Calculated properties

compound	symmetry	case	theory	remark	result
W2SSe3	-	sheet	LDA	doubtful	IP 5.68 eV
elemental bismuth	-	isolated sheet	r²SCAN	-	conduction band minimum below the vacuum level 3.49 eV
titanium(III) bromide	-	isolated sheet, uniaxial Δa/a_0 = +1.5% at fixed transverse dimensions, with a the shortest lattice vector	PBEsol	-	density of states within about 0.2 eV of the Fermi energy 0.577 states/eV per atom; spin polarisation in the vicinity of the Fermi level 99.90 %; largest on-site spin moment 0.782 μB; elastic strain energy 0.890 meV per atom; uniaxial stress as force per unit width (positive for tension) 0.418 N/m
Mg6SSe5	R3	-	PBEsol	-	direction-averaged hole mass m_h (harmonic mean) 0.571 m0; Hill shear modulus 14.95 GPa; modulus of elasticity (Hill average) 40.70 GPa; elastic modulus C11 71.00 GPa; elastic modulus C12 42.00 GPa
hexagonal ZrWN2	P6_3/mmc	-	PBE	-	atomic volume 11.3 Å^3/atom
orthorhombic Nb2TaZrN4	Pmm2	+1.2% (001) biaxial strain	PBE	-	density of states within about 0.2 eV of the Fermi energy 0.356 states/eV per atom
PtPdSi2	Pmc21	+3% biaxial strain in the (001) plane, other dimensions held	PET-OMat-S (machine-learned potential)	-	elastic strain energy 26.91 meV per atom; avg. in-plane stress (+ = tension) 8.710 GPa
Cd2Zn2S3Se	P3m1	-	PBEsol	-	formation energy -0.68 eV per atom
hexagonal AlGaIn2S6	P-6m2	-	rSCAN	doubtful: it includes the strain energy of another functional's geometry	formation energy -0.81 eV per atom
cubic lead nickel tungstate	Fm-3m	-	r²SCAN	-	conduction-band effective mass 2.19 m0
cubic tellurium	Pm-3m	uniaxially strained by -3% along [110], zero transverse strain	r²SCAN	-	average nearest-neighbor distance ⟨d_NN⟩ 3.139 Å; minimum distance from Te to its nearest neighbors 3.139 Å; maximum first-shell Te–neighbour separation r_max 3.187 Å
orthorhombic CoFe2	Fmmm	-	optB86b-vdW	-	net magnetization 2.25 μB/atom